Calculated properties

- NH2 adsorbed on Mo(110) already carrying 5.3 Cl adatoms per square nanometre, in-plane cell area 1.12 nm²: rev-vdW-DF2 Bader net charge Q_ads -0.45 e, ΔΦ (after minus before adsorption) -0.22 eV, highest harmonic vibrational frequency of the adsorbate 3405 cm^-1
- FNO adsorbed on hydroxylated α-Al2O3(0001), with 15.3 bridging OH per nm², coverage 0.73 per nm², intact: r²SCAN+rVV10 sum of the net atomic Bader charges over the adsorbate -0.15 e, ΔE_vac on adsorption 0.37 eV
- N2O adsorbed at a hydroxylated β-Ga2O3(010) surface with 5.8 singly coordinated and 5.8 bridging OH per nm², undissociated, 0.73 molecules/nm²: r²SCAN+rVV10 sum of the net atomic Bader charges over the adsorbate -0.01 e, ΔE_vac on adsorption -0.01 eV
- AlCl3 on wurtzite ZnO(0001) fluorinated with 5.6 nm⁻² bridging F, undissociated, 0.92 molecules/nm²: r²SCAN+rVV10 (remark: partly dissociated, with a bond stretched by over 18%; the slab has an unscreened polarization field; at best metastable, as a reacted form is lower in r2SCAN+rVV10; a bond of the surface opens) sum of the net atomic Bader charges over the adsorbate 0.34 e, ΔE_vac on adsorption 1.04 eV
- CCHCO adsorbed on the Ru(0001) surface: rev-vdW-DF2 Bader net charge Q_ads -1.06 e, adsorption-induced work function change at a coverage of one adsorbate per 1.02 nm² -0.02 eV, highest harmonic vibrational frequency of the adsorbate 3031 cm^-1
- CCH2CH2CCCH2CHC adsorbed on Ir(211) precovered with 3.7 O per nm², 1.09 nm² cell: rev-vdW-DF2 (remark: the layer rearranges into a higher form than its reference, and a lower one may exist) Bader net charge Q_ads -0.54 e, ΔΦ (after minus before adsorption) -1.26 eV, highest harmonic vibrational frequency of the adsorbate 3009 cm^-1
- SiH2(NEt2)2 adsorbed on β-Si3N4(0001) with 6.0 NH2 and 6.0 NH per nm², undissociated, 0.67 molecules/nm²: r²SCAN+rVV10 sum of the net atomic Bader charges over the adsorbate -0.01 e, ΔE_vac on adsorption 0.03 eV
- Si-terminated hexagonal MoSi2(10-11) with adsorbed Mo(PF3)5: rev-vdW-DF2 Bader net charge Q_ads -0.25 e, adsorption-induced work function change at a coverage of one adsorbate per 1.78 nm² 0.32 eV, highest harmonic vibrational frequency of the adsorbate 875 cm^-1
- hexafluorobutadiene adsorbed on dried amorphous SiO2, with strained, exposed Si and 1.4 free OH per nm², undissociated, 0.69 molecules/nm²: r²SCAN+rVV10 (remark: one small patch, and a learned potential made the glass; the surface is metastable, as it has a lower form; at best metastable, as a reacted form is lower in r2SCAN+rVV10) sum of the net atomic Bader charges over the adsorbate -0.04 e, ΔE_vac on adsorption -0.01 eV
- SiMe2Cl2 adsorbed on hydroxylated monoclinic HfO2(-111), with 2.3 terminal OH and 2.3 bridging OH per nm², undissociated, 0.76 molecules/nm²: r²SCAN+rVV10 (remark: partly dissociated, with a bond stretched by over 18%; at best metastable, as a reacted form is lower in r2SCAN+rVV10) sum of the net atomic Bader charges over the adsorbate 0.09 e, ΔE_vac on adsorption 0.07 eV
- CH2OH adsorbed on the (131) surface of C54-phase TiSi2 with mixed Si/Ti termination (lattice parameters a < b < c): rev-vdW-DF2 Bader net charge Q_ads -0.66 e, adsorption-induced work function change at a coverage of one adsorbate per 1.11 nm² -0.55 eV, highest harmonic vibrational frequency of the adsorbate 3638 cm^-1
- SO2 adsorbed on the clean Cu(111) surface, undissociated, 1.14 molecules/nm²: r²SCAN+rVV10 sum of the net atomic Bader charges over the adsorbate -0.81 e, change in surface work function due to the adsorbate 0.16 eV